Simulation summary

[r²SCAN with HSE06 band edges] ZrGe₂/BP(001) Schottky junction (remark: this method failed a lab check: a barrier's change between two contacts on one III–V crystal; this method failed a lab check: a barrier's change between two nitrides or other such compounds on Si or Ge): Schottky barrier Φn = 1.39 eV, Schottky barrier Φp = 0.561 eV